[r²SCAN + SOC] NaBeAs [P63/mmc], holes: thermopower at 600 K for a doping level of 1e+18 cm⁻³ = 578 μV K⁻¹, thermopower at 600 K for a doping level of 1e+19 cm⁻³ = 382 μV K⁻¹, thermopower at 600 K for a doping level of 1e+20 cm⁻³ = 204 μV K⁻¹, thermopower at 600 K for a doping level of 1e+21 cm⁻³ = 86 μV K⁻¹